Simulation summary

r2SCAN meta-GGA predicts that MnAl₂Sn intermetallic (Cmcm) has an energy of formation of -0.06 eV per atom. r2SCAN meta-GGA gives Fe2Rh3BeAl4 (P4/mmm) an energy of formation of -0.73 eV per atom. r2SCAN meta-GGA gives CsRb₃KBaMg₈Ga₈(NO)F₄₈·2H₂O (P1) an energy of formation of -3.06 eV per atom. r2SCAN meta-GGA gives AlGeBO₅ (Pnnm) an energy of formation of -2.46 eV per atom. r2SCAN meta-GGA gives GeNb₂O₅ (P1̄) (NM calculation) an energy of formation of -2.42 eV per atom. r2SCAN+rVV10 gives copper molybdenum sulfide (CuMoS₂) (P1) an energy of formation of -0.58 eV per atom. r2SCAN meta-GGA gives scandium titanium silicide (Sc₂TiSi) (P4₂/n) an energy of formation of -0.46 eV per atom. r2SCAN+U gives aluminum tungsten oxide (Al₂WO₆) (P3̄1m) an energy of formation of -2.84 eV per atom.